## Ca2MnO6Sb (C2/m)
DFT-LDA results
remark: not the ground state
largest spin moment on one atom: 3.768 μB

## MgLaPd (P-62m)
r2SCAN meta-GGA results
lattice constant a: 7.750 Å
lattice constant c: 4.152 Å
density: 6.220 g/cm³
mean distance to the nearest neighbour: 2.939 Å
observed: a = 7.718 Å (ZrNiAl type)

## CdMgS2Se2Zn2 (Cm)
DFT (PBEsol) results
mean electron effective mass: 0.14 m_e

## Cd3Hg2SSe4 (R3m)
SCAN0 results
calculated band gap: 1.23 eV